First-principles data

r2SCAN gives Nb8Co2PdSb4 (I-42m) a net magnetic moment μ of 0.0 μB/atom.

r2SCAN gives V6AuAl5 (Immm) (remark: metallic, and in good metals electrons carry most of the heat) a bulk-to-shear modulus ratio of 1.40, a longitudinal sound velocity vL of 6.40 km/s, a transverse speed of sound of 3.87 km/s, an average sound velocity of 4.28 km/s, a Debye temperature (ΘD) of 519 K and a κ_min of 1.3 W/m-K.